Calculated properties

orthorhombic tantalum gallium boride Ta3GaB3 (No. 44) | r²SCAN | Ga–neighbour distance averaged over the 2 closest atoms: 2.365 Å
Fe2GaB2 (P2/m) | r²SCAN (remark: doubtful: two programs disagree under PBEsol) | Ga–neighbour distance averaged over the 2 closest atoms: 2.252 Å
monoclinic Al4 Ga2 N3 P3 (No. 8) | HSE06 | Ga–neighbour distance averaged over the 2 closest atoms: 2.032 Å